DFT results

| Crystal | Space group | Theory | Remark | Enthalpy of formation [eV/atom] |
|---|---|---|---|---|
| Ir3CuZn4 | I4/mmm | rev-vdW-DF2 | doubtful: it includes the strain energy of another functional's geometry | -0.1 |
| cubic Na₆TeSeH₂ | Fm-3m | MACE-MPA-0 (machine-learned potential) | - | -0.7 |
| tetragonal Rh₃Pt₁₂Cu | P4/mmm | GGA-PBEsol | - | 0.0 |
| hexagonal Y₆NiSi₂ | P-62m | OFR2 | - | -0.5 |